First-principles data

| compound | space group | case | functional | remark | result | measured |
|---|---|---|---|---|---|---|
| LaYBi2Se4 | P4/mmm | - | LDA | - | mass per unit volume 7.535 g/cm³; mean nearest-neighbour distance 2.967 Å; a-axis lattice constant 5.934 Å; length of lattice vector c 6.018 Å; average distance between Y and its 6 nearest neighbours 2.981 Å; average distance between Bi and its 6 nearest neighbours 2.981 Å | - |
| Ge2SSe | Pmc21 | - | rVV10 | - | atomic volume 23.7 Å³ per atom | - |
| HfS2 | P63mc | sheet, 1 layer | PET-OMAD-S+D3(BJ) (machine-learned potential) | - | cleaving energy 0.61 J/m^2 | - |
| monoclinic ordered SnSi0.5Ge1.5N4 | Pm | - | PBEsol | - | mass per unit volume 5.348 g/cm³; mean nearest-neighbour distance 1.837 Å; a-axis lattice constant 8.120 Å; lattice parameter b 3.159 Å; length of lattice vector c 8.127 Å; interaxial angle β in the conventional cell 117.5 ° | - |
| trigonal MgSn2Br6 | P-31m | - | PBEsol | - | atomic volume 30.6 Å³ per atom | - |
| wurtzite AlAs | P6_3mc | - | GLLB-SC | - | theoretical band gap Eg 2.94 eV | AlAs (phase not stated): band gap = 2.2 eV (at 0 or 4 K) |
| trigonal W2MoO9 | P-3m1 | - | PET-OMAD-S (machine-learned potential) | - | K0 227 GPa | - |
| orthorhombic PtGe2 | Pnnm | (1 0 0) surface plane, 11.6 Å film | PBEsol | - | density of electronic states g(E) within roughly 0.2 eV on either side of the Fermi level 0.500 states/eV per atom | - |
| Cu3Sn | Pmmn | (100) surface, 4.3 Å film | PBE | - | vacuum work function 4.42 eV | - |
| rhombohedral ScGeBiTe4 | R3m | freestanding sheet, 1 layer | HSE06 | doubtful | VBM depth below vacuum 4.87 eV | - |
| bcc Fe | - | (1 1 1) surface plane, 4.0 Å film | WC | doubtful: it includes the strain energy of another functional's geometry | surface energy γ 3.11 J/m^2 | Fe (Im-3m): mean surface energy = 2.1 J/m² (generally measured just below the melting point) |
| FeRh | - | (110) film, about 11 Å thick | PBEsol | - | net spin moment 2.12 μB/atom | - |
| chalcopyrite CaGeN2 | - | Ga atom occupying a Ge lattice site, 1 in 8 | PBE+D3(BJ) | doubtful: it includes the strain energy of another functional's geometry | substitution energy E_sub 1.28 eV | - |
| rhombohedral Ti3N2 | R-3c | (0001) surface plane, 4.8 Å film | r2SCAN | - | vacuum work function 4.66 eV | - |
| orthorhombic Sc2GaN3 | Cmc2_1 | - | HSE06 | - | theoretical band gap Eg 2.15 eV | - |
| rhombohedral ordered ZnS0.5Se0.5 | R3m | - | PBE | - | atomic volume 22.3 Å³ per atom | - |